Calculated properties

optB88-vdW//rev-vdW-DF2 run on reaction MoH2(EtCp)2(g) + 7 HCHO(g) → Mo(s) + 7 C2H2(g) + 7 CO(g) + 10 H2(g) (remark: this method missed its lab check, putting depositions too far uphill) finished: electronic reaction energy = 19.65 eV, reaction free energy with each gas at 1 bar (200 °C) = 6.39 eV, reaction free energy with each gas at 1 bar (300 °C) = 4.11 eV, reaction free energy with each gas at 1 bar (400 °C) = 1.81 eV
optB88-vdW//rev-vdW-DF2 run on PtF6(g) + 3 H2(g) → Pt(s) + 6 HF(g) (remark: this method missed its lab check, putting depositions too far uphill) finished: electronic reaction energy = -8.26 eV, reaction free energy with each gas at 1 bar (200 °C) = -9.39 eV, reaction free energy with each gas at 1 bar (300 °C) = -9.70 eV, reaction free energy with each gas at 1 bar (400 °C) = -10.01 eV
rev-vdW-DF2 run on reaction Rh(EtCp)(chd)(g) + 13 O2(g) → Rh(s) + 13 CO2(g) + 17/2 H2(g), chd: 1,3-cyclohexadiene (remark: this method missed its lab check, putting depositions too far uphill) finished: electronic reaction energy = -50.99 eV, reaction free energy with each gas at 1 bar (200 °C) = -56.24 eV, reaction free energy with each gas at 1 bar (300 °C) = -57.08 eV, reaction free energy with each gas at 1 bar (400 °C) = -57.96 eV
optB88-vdW//rev-vdW-DF2 run on the reaction Ni(dmap)2(g) + SiH4(g) → NiSi(s) + 2 CH3N(CH3)CH2C(CH3)O(g) + 3 H2(g), dmap: 1-dimethylamino-2-propoxide (remark: this method missed its lab check, putting depositions too far uphill) finished: electronic reaction energy = 0.09 eV, reaction free energy with each gas at 1 bar (200 °C) = -2.66 eV, reaction free energy with each gas at 1 bar (300 °C) = -3.15 eV, reaction free energy with each gas at 1 bar (400 °C) = -3.65 eV
r²SCAN+rVV10//rev-vdW-DF2 run on reaction Ir(cod)Cp(g) + 1/2 chd(g) → Ir(s) + cod(g) + 1/2 C6H6(g) + CpH(g), chd: 1,3-cyclohexadiene, cod: 1,5-cyclooctadiene (remark: this method missed its lab check, putting depositions too far uphill) finished: electronic reaction energy = -0.14 eV, reaction free energy with each gas at 1 bar (200 °C) = -1.09 eV, reaction free energy with each gas at 1 bar (300 °C) = -1.27 eV, reaction free energy with each gas at 1 bar (400 °C) = -1.46 eV
rev-vdW-DF2 run on net deposition reaction MoF5 (g) + 13⁄4 SiH3N(CH3)2 (g) -> MoSi2 (s) + 5⁄4 SiF4 (g) + 13⁄4 CH3NCH2 (g) + 13⁄2 H2 (g) (remark: this method missed its lab check, putting depositions too far uphill) finished: electronic reaction energy = -2.80 eV, reaction free energy with each gas at 1 bar (200 °C) = -7.07 eV, reaction free energy with each gas at 1 bar (300 °C) = -7.80 eV, reaction free energy with each gas at 1 bar (400 °C) = -8.55 eV
rev-vdW-DF2 run on the reaction IrCp(CO)2(g) + SiHCl3(g) + 3/2 H2(g) → IrSi(s) + CpH(g) + 2 CO(g) + 3 HCl(g) (remark: this method missed its lab check, putting depositions too far uphill) finished: electronic reaction energy = 2.06 eV, reaction free energy with each gas at 1 bar (200 °C) = 0.26 eV, reaction free energy with each gas at 1 bar (300 °C) = -0.10 eV, reaction free energy with each gas at 1 bar (400 °C) = -0.46 eV
r²SCAN+rVV10//rev-vdW-DF2 run on reaction 3 IrCl(CO)3(g) + 13/2 SiH3N(CH3)2(g) → Ir3Si5(s) + 13/2 CH3NCH2(g) + 3/2 SiCl2(g) + 9 CO(g) + 13 H2(g) (remark: this method missed its lab check, putting depositions too far uphill) finished: electronic reaction energy = 10.68 eV, reaction free energy with each gas at 1 bar (200 °C) = -3.69 eV, reaction free energy with each gas at 1 bar (300 °C) = -6.25 eV, reaction free energy with each gas at 1 bar (400 °C) = -8.82 eV
r²SCAN+rVV10//rev-vdW-DF2 run on reaction Ti(N(CH3)2)3Cp(g) + 3/2 [AlI3]2(g) + 11/2 H2(g) → Al3Ti(s) + 3 CH3NCH2(g) + 5/2 C2H4(g) + 9 HI(g) (remark: this method missed its lab check, putting depositions too far uphill) finished: electronic reaction energy = 14.80 eV, reaction free energy with each gas at 1 bar (200 °C) = 9.27 eV, reaction free energy with each gas at 1 bar (300 °C) = 8.22 eV, reaction free energy with each gas at 1 bar (400 °C) = 7.19 eV
optB88-vdW//rev-vdW-DF2 run on the reaction 8 AlH3(N(CH3)3)(g) + RuCl2(CO)3(g) → RuAl6(s) + 2 AlCl(g) + 8 N(CH3)3(g) + 3 CO(g) + 12 H2(g) (remark: this method missed its lab check, putting depositions too far uphill) finished: electronic reaction energy = 2.16 eV, reaction free energy with each gas at 1 bar (200 °C) = -8.09 eV, reaction free energy with each gas at 1 bar (300 °C) = -10.06 eV, reaction free energy with each gas at 1 bar (400 °C) = -12.04 eV
rev-vdW-DF2 run on reaction 3 Al(CH3)3(g) + 1/2 [ScCl3]2(g) → Al3Sc(s) + 3 C2H6(g) + 3 CH3Cl(g) (remark: this method missed its lab check, putting depositions too far uphill) finished: electronic reaction energy = 2.06 eV, reaction free energy with each gas at 1 bar (200 °C) = 1.91 eV, reaction free energy with each gas at 1 bar (300 °C) = 1.82 eV, reaction free energy with each gas at 1 bar (400 °C) = 1.75 eV
r²SCAN+rVV10//rev-vdW-DF2 run on the reaction Ru(CH2CHCH2)2(cod)(g) + 14 (CH3)2NNH2(g) → Ru(s) + 14 CH3NCH2(g) + 14 HCN(g) + 25 H2(g), cod: 1,5-cyclooctadiene (remark: this method missed its lab check, putting depositions too far uphill) finished: electronic reaction energy = 30.31 eV, reaction free energy with each gas at 1 bar (200 °C) = -3.49 eV, reaction free energy with each gas at 1 bar (300 °C) = -9.04 eV, reaction free energy with each gas at 1 bar (400 °C) = -14.67 eV
RPBE//rev-vdW-DF2 run on reaction Ni(iPr-dad)2(g) + 4 SiH3Cl(g) → NiSi2(s) + 4 CH3C(CH2)NH2(g) + 2 SiCl2(g) + 2 C2H4(g) + 4 H2(g), iPr-dad: 1,4-diisopropyl-1,4-diazabutadiene (remark: this method missed its lab check, putting depositions too far uphill) finished: electronic reaction energy = 1.54 eV, reaction free energy with each gas at 1 bar (200 °C) = -3.97 eV, reaction free energy with each gas at 1 bar (300 °C) = -5.07 eV, reaction free energy with each gas at 1 bar (400 °C) = -6.17 eV
RPBE//rev-vdW-DF2 run on reaction TaI5(g) + 7/3 [AlI3]2(g) + 7 H2(g) → Al3Ta(s) + 5/3 AlI3(g) + 14 HI(g) (remark: this method missed its lab check, putting depositions too far uphill) finished: electronic reaction energy = 11.42 eV, reaction free energy with each gas at 1 bar (200 °C) = 7.05 eV, reaction free energy with each gas at 1 bar (300 °C) = 6.25 eV, reaction free energy with each gas at 1 bar (400 °C) = 5.47 eV
r²SCAN+rVV10//rev-vdW-DF2 run on reaction RuCp2(g) + Al(CH3)3(g) + 1.265 H2(g) → RuAl(s) + 37/17 CpH(g) + 36/17 CH4(g) (remark: this method missed its lab check, putting depositions too far uphill) finished: electronic reaction energy = -2.22 eV, reaction free energy with each gas at 1 bar (200 °C) = -2.60 eV, reaction free energy with each gas at 1 bar (300 °C) = -2.72 eV, reaction free energy with each gas at 1 bar (400 °C) = -2.82 eV
RPBE//rev-vdW-DF2 run on reaction RhF6(g) + 7 AlI3(g) → RhAl(s) + 6 AlFI2(g) + 9/2 I2(g) (remark: this method missed its lab check, putting depositions too far uphill) finished: electronic reaction energy = -8.13 eV, reaction free energy with each gas at 1 bar (200 °C) = -9.93 eV, reaction free energy with each gas at 1 bar (300 °C) = -10.29 eV, reaction free energy with each gas at 1 bar (400 °C) = -10.64 eV